First-principles data

At the GGA-PBEsol level, a Sn(Al) center in MoAlSi (space group P3₂12) (1-in-9 replacement) shows a substitution energy E_sub of 1.17 eV.

At the r²SCAN level, a La(Zr) center in barium zirconate (BaZrO₃) (space group I4/mcm) (1-in-6 replacement) shows a substitution energy E_sub of 4.38 eV.

At the GGA-PBEsol level, an In(Pb) center (4-fold site) in antiferroelectric orthorhombic lead hafnate (1-in-8 replacement) shows a substitution energy E_sub of 0.95 eV.

According to SevenNet-0 (machine-learned potential), a Sc(Zr) center in calcium zirconate (CaZrO₃) (space group P3m1) ((0001) biaxial strain ε∥ = +2% (ordered-cell indexing), 1 of 6 sublattice sites) has a substitution energy E_sub of 0.77 eV.

According to r²SCAN+D3(BJ), a Ge(Ga) center in AgGaNBr (space group R3m) (1-in-7 replacement) has a substitution energy E_sub of 1.59 eV.

At the GGA-PBEsol level, a Nb(Ti) center in titanium dioxide (TiO₂) (space group I4/m) (1-in-12 replacement) shows a substitution energy E_sub of 1.03 eV.

At the WC level, a Pb(Ga) center in GaAlO₃ (space group R3c) (1-in-8 replacement) (remark: doubtful: it includes the strain energy of another functional's geometry) shows a substitution energy E_sub of 4.43 eV.

At the PET-MAD-S 1.6 (machine-learned potential) level, an Al(In) center in chalcopyrite copper indium diselenide (space group I4̄2d) (1-in-8 replacement) shows a substitution energy E_sub of -0.73 eV.

According to GGA-PBEsol, Sb substituting for Ni in NiO (space group R-3m) (1 in 14) has a substitution energy E_sub of 1.31 eV.

According to PET-OMAD-S (machine-learned potential), a Se(S) center in AsSbSTe₂ (space group R3m) (1-in-7 replacement) has a substitution energy E_sub of -0.13 eV.

According to GGA-PBEsol, Ni substituting for Zn in MgZnO2 (space group P3m1) (1 in 9) has a substitution energy E_sub of 2.56 eV.

At the PET-OMAD-S (machine-learned potential) level, a Hf(Zr) center in zirconium trialuminide (ZrAl₃) (space group C2/m) (1-in-8 replacement) shows a substitution energy E_sub of 0.39 eV.

According to GGA-PBE, a Br(O) center (site 2 of 3) in NaLaZr₂O₆ (space group Imm2) (1-in-18 replacement) (remark: doubtful: it includes the strain energy of another functional's geometry) has a substitution energy E_sub of 4.82 eV.

According to vdW-DF-cx, a S(Se) center in Hg₄Te₃Se (space group P4̄3m) (1-in-4 replacement) (remark: doubtful: it includes the strain energy of another functional's geometry) has a substitution energy E_sub of -0.04 eV.

At the PBE+D3(BJ) level, Pb substituting for Sb in BiSbSe3 (space group R3m) (1 in 7) shows a substitution energy E_sub of -0.13 eV.

At the GGA-PBE level, a Hg(Al) center (next to 3 Ag, 6 Al and 3 Cu) in AgCu₂Al₂ (space group R3m) (1-in-14 replacement) shows a substitution energy E_sub of 0.75 eV.